- AsSF (P21/m): r2SCAN+rVV10 hole effective mass at 20° from the normal to the ab plane 0.65 m_e, m_h* along b 2.1 m_e, hole effective mass at 20 degrees from the crystallographic a direction 7.9 m_e
- monoclinic SnNiRbS₃ (P2₁/m, #11): r2SCAN+rVV10 cell volume per atom 24.2 Å^3/atom
- monoclinic C₄H₁₂AgNS₅ (Cc, #9): r2SCAN+rVV10 E(VB) − E(VB−1) 0.40 eV
- monoclinic PbCaK₂F₆ (P2₁/c, #14): r2SCAN energy above hull (E_hull) 20 meV/atom, crystal binding energy relative to isolated atoms 4.38 eV per atom, crystallographic density D_x 4.05 g cm⁻³, ΔE_f with SOC -3.159 eV per atom
- monoclinic LiRb₂BP₂ (C2/m, #12): r2SCAN+rVV10 cell volume per atom 26.3 Å^3/atom
- tetragonal AgCu₂Pd₅Ca₂ (P4/mbm, #127): r2SCAN bare conduction-electron plasma energy E_p 3.45 eV, minimum Drude plasma frequency over polarization directions 2.85 eV, lowest volume plasmon energy E_p 7.68 eV, LSPR quality factor −ε′/ε″ (λ = 633 nm) 0.15, solar absorptivity of the opaque material 43 %, fraction of daylight transmitted by a 10-nm-thick film 26 %
- Mg5PdAu2In2 (P4/mbm): r2SCAN bare conduction-electron plasma energy E_p 5.88 eV, lowest volume plasmon energy E_p 9.98 eV, LSPR quality factor −ε′/ε″ (λ = 633 nm) 1.7, solar absorptivity of the opaque material 17 %, fraction of daylight transmitted by a 10-nm-thick film 23 %, spectral width of the hyperbolic regime 0.00 eV
- CsNa5Se3 (Cmcm): r2SCAN+rVV10 cell volume per atom 27.4 Å^3/atom
- orthorhombic TaAlO₄ (Pnc2, #30): r2SCAN c-axis hole effective mass 0.96 m_e, hole mass along the a-axis 3.5 m_e, m_h* along b 7.6 m_e
- orthorhombic Zn₅PdCa₆ (Cmmm, #65): r2SCAN 4d orbital population per Pd atom (occupied states) 9.7, E_F-referenced center of mass of the occupied Pd 4d partial DOS -2.66 eV, 3d orbital population per Zn atom (occupied states) 10, E_F-referenced center of mass of the occupied Zn 3d partial DOS -7.20 eV
- monoclinic C₆H₁₆Cl₂N₂O₃ (P2₁, #4): r2SCAN+rVV10 2p orbital population per C atom (occupied states) 2.7, barycentre of the filled part of the C 2p band referenced to the valence band edge E_v -5.19 eV, 1s orbital population per H atom (occupied states) 0.6, barycentre of the filled part of the H 1s band referenced to the valence band edge E_v -5.78 eV, 2p orbital population per O atom (occupied states) 4.7, barycentre of the filled part of the O 2p band referenced to the valence band edge E_v -3.59 eV
- orthorhombic InCu₃La₃ (Cmcm, #63): r2SCAN cell volume per atom 24.1 Å^3/atom
- tetragonal Cu₄Sb (I4/m, #87): r2SCAN Re ε_r at 633 nm wavelength -11, ε_2 at 633 nm 20
- rhombohedral LaCaSbTe (R3m, #160): r2SCAN+rVV10 shifted to the HSE06 gap n_⊥c (λ = 589 nm) 3.72, real part of the refractive index for E ∥ c at 589 nm 3.64
- rhombohedral VNaRb₂F₆ (R3̄m, #166): HSE06 largest unsigned sphere-projected magnetic moment among vanadium sites 1.55 μ_B
- rhombohedral Cu₄MgSc₃ (R3̄m, #166): r2SCAN d_NN(Sc–Cu) 2.75 angstrom, d_NN(Mg–Cu) 2.79 angstrom
- rhombohedral Cu₁₆MgY₂ (R3m, #160): r2SCAN cell volume per atom 13.7 Å^3/atom
- Ni2AgGa (P4/mmm): r2SCAN ħω_p 3.61 eV, Fermi velocity v_F (rms) 5.23 ×10⁵ m/s, ρλ 20.6 ×10⁻¹⁶ Ω m², ħω_p,min 3.12 eV, maximum plasma frequency 4.43 eV, ρλ product along the best axis 14.6 ×10⁻¹⁶ Ω m²
- triclinic PdTlLi₂Br₆ (P1̄, #2): r2SCAN+rVV10 electron effective mass at 23° from the b axis 0.91 m_e, electron m* at 29° relative to the c axis 1.6 m_e, electron effective mass at 28° from the normal to the bc plane 7.9 m_e
- trigonal SnRbSbI₆ (P312, #149): r2SCAN+rVV10 Rb-site V_zz -0.45 ×10²¹ V/m², EFG asymmetry (Rb) 0.00, magnitude of C_Q(Rb) 1.44 MHz, highest Rb NQR frequency 0.722 MHz, Sn-site V_zz -0.155 ×10²¹ V/m², EFG asymmetry (Sn) 0.00
- hexagonal Sn₃CoTi₅ (P6₃/mcm, #193): r2SCAN d_NN(Ti–Co) 2.50 angstrom, Ti–Ti nearest-neighbor distance 2.74 angstrom, d_NN(Ti–Sn) 2.81 angstrom
- monoclinic NiTi₂Si₂ (C2/m, #12): HSE06 calculated energy gap 0.00 eV
- tetragonal Zr₂SiSb₃ (P4̄m2, #115): r2SCAN cell volume per atom 22.2 Å^3/atom
- orthorhombic Th₂MnN₃ (Immm, #71): r2SCAN shear modulus G 111 GPa, modulus of elasticity 281 GPa, Poisson's ratio σ 0.27, crystallographic density D_x 10.8 g cm⁻³, bulk modulus 201 GPa, A_U 0.13 [expt.: density = 10.796 g/cm³ (U2CrN3 type, X-ray density, X-ray diffraction)]
- monoclinic CrFe₂I₈ (Cm, #8): r2SCAN+U+rVV10 cell volume per atom 37.1 Å^3/atom
- Ti4AsSe5 (C2/m): r2SCAN ΔE_f -1.21 eV per atom
- tetragonal AlZnCuV (P4mm, #99): r2SCAN logarithmic volume derivative of the magnetic moment 2.51, bulk modulus 125 GPa
- rhombohedral Ni₂MnLa (R3̄m, #166): r2SCAN d_NN(Mn–Ni) 2.46 angstrom, d_NN(La–Ni) 2.84 angstrom
- orthorhombic Pt₆B (Fddd, #70): r2SCAN imaginary dielectric function ε_2 (interband only) at 0.5 eV 111, imaginary dielectric function ε_2 (interband only) at 0.75 eV 56, imaginary dielectric function ε_2 (interband only) at 1 eV 37, imaginary dielectric function ε_2 (interband only) at 1.25 eV 27, imaginary dielectric function ε_2 (interband only) at 1.5 eV 22, imaginary dielectric function ε_2 (interband only) at 2 eV 17
- hexagonal Ir₆YSi₄ (P6̄m2, #187): r2SCAN B_0 260 GPa
- BaSrZr2O6 (P4/mmm): r2SCAN B_0 164 GPa
- Mn3Fe2 (R-3m): r2SCAN spectral width of the hyperbolic regime 0.00 eV, average interband ε₂ between 800 and 2500 nm 41